Simulation summary

formula & system & functional & remark & result \\
\hline
Ta cluster of 2 atoms on the Si(111) surface, each top Si site bearing a single CH₃ & lowest-energy structure found, unreacted with the surface & HSE06+D3(BJ)//r²SCAN+rVV10 & the same calculation in r2SCAN+rVV10 missed its lab check; may include a change of the surface itself; rests on an intact structure that is metastable against reacting with the surface; a lower structure may have been missed & binding energy per atom against isolated adatoms (positive if bound) 1.95 eV; energy to detach one atom as an isolated adatom 3.90 eV \\
a 2-atom Mo cluster on TiN(111), with a full layer of F in the places of the next N & lowest form found, unreacted with the surface & RPBE & the same calculation in r2SCAN+rVV10 missed its lab check; rests on an intact structure that is metastable against reacting with the surface; a cluster changed between flat and heaped in this method; an idealized termination & binding energy per atom against isolated adatoms (positive if bound) 1.81 eV; energy to detach one atom as an isolated adatom 3.63 eV; energy per atom relative to the bulk metal 3.83 eV; binding energy per atom against free atoms (positive if bound) 1.82 eV \\
In_4 cluster on α-cristobalite SiO₂(101) with 4.9 single silanols per nm² & lowest-energy structure found, unreacted with the surface & r²SCAN+rVV10 & this method missed its lab check; a larger cell may hold a lower, longer shape; the flat form isn't level & binding energy per atom against isolated adatoms (positive if bound) 0.83 eV; binding energy per atom against free atoms (positive if bound) 1.52 eV; energy to split into adsorbed clusters of 2 and 2 atoms 1.74 eV \\
adsorbed tungsten cluster of 2 atoms on clean α-Al₂O₃(0001) & lowest-energy structure found, unreacted with the surface & HSE06+D3(BJ)//r²SCAN+rVV10 & the same calculation in r2SCAN+rVV10 missed its lab check & binding energy per atom against isolated adatoms (positive if bound) 1.45 eV; energy to detach one atom as an isolated adatom 2.90 eV; binding energy per atom against free atoms (positive if bound) 3.66 eV \\
a 3-atom Ag cluster on θ-TaN(0001), with a full layer of NH in the places of the next N & lowest form found, unreacted with the surface & DFT-PBEsol & the same calculation in r2SCAN+rVV10 missed its lab check; an idealized termination & binding energy per atom against isolated adatoms (positive if bound) 1.01 eV; energy to detach one atom as an isolated adatom 1.40 eV; energy per atom relative to the bulk metal 1.57 eV; binding energy per atom against free atoms (positive if bound) 1.52 eV \\